Task: estimate the BLYP result for rhombohedral ordered Mg₀.₈Zn₀.₂Se [R3m, no. 160] (at 1.5 GPa).
Answer: calculated Eg 1.9 eV